Calculated properties

- LaWB4 (space group P6/mmm): DFT-r2SCAN mass density 9.40 g cm⁻³, energy above the convex hull of competing phases 181 meV atom⁻¹, atomisation energy per atom 6.45 eV/atom, density of states at the Fermi energy 0.32 per eV per atom
- Sr9W4O21 (space group R-3c): DFT-r2SCAN mass density 6.18 g cm⁻³, energy above the convex hull of competing phases 53 meV atom⁻¹, atomisation energy per atom 6.09 eV/atom
- Rb4NaGaP2 (space group Ibam): DFT-r2SCAN mass density 2.42 g cm⁻³, atomisation energy per atom 2.10 eV/atom
- tetragonal AuKH3 (space group P4/mbm, no. 127): r²SCAN+rVV10 mass density 5.71 g cm⁻³, energy above the convex hull of competing phases 10 meV atom⁻¹, atomisation energy per atom 2.57 eV/atom
- tetragonal RhW (space group P4/mmm, no. 123): DFT-r2SCAN mass density 16.28 g cm⁻³, energy above the convex hull of competing phases 40 meV atom⁻¹, atomisation energy per atom 6.86 eV/atom, density of states at the Fermi energy 0.44 per eV per atom
- orthorhombic Nb2ZrSc3N6 (space group Cmcm, no. 63): DFT-r2SCAN mass density 6.19 g cm⁻³, atomisation energy per atom 6.86 eV/atom, density of states at the Fermi energy 0.294 per eV per atom
- Ta7MnFe8Sb7Te (space group F-43m): DFT-r2SCAN mass density 11.03 g cm⁻³, energy above the convex hull of competing phases 86 meV atom⁻¹, atomisation energy per atom 4.98 eV/atom
- orthorhombic MoCrO4 (space group Cmmm, no. 65): DFT-r2SCAN mass density 5.65 g cm⁻³, energy above the convex hull of competing phases 17 meV atom⁻¹, atomisation energy per atom 5.66 eV/atom
- Ag2SiP2 (space group I-42d): DFT-r2SCAN mass density 5.53 g cm⁻³, energy above the convex hull of competing phases -15 meV atom⁻¹, atomisation energy per atom 3.55 eV/atom
- tetragonal MoSrO4: r²SCAN+U mass density 4.68 g cm⁻³, energy above the convex hull of competing phases -251 meV atom⁻¹; vs expt.: density 4.662 g/cm³ (scheelite)
- tetragonal Fe2Si3 (space group P-4c2, no. 116): DFT-r2SCAN mass density 5.55 g cm⁻³, energy above the convex hull of competing phases 106 meV atom⁻¹, atomisation energy per atom 4.84 eV/atom
- tetragonal NiFe3 (space group P4/mmm, no. 123): DFT-r2SCAN mass density 8.10 g cm⁻³, energy above the convex hull of competing phases 27 meV atom⁻¹, atomisation energy per atom 4.70 eV/atom, density of states at the Fermi energy 0.78 per eV per atom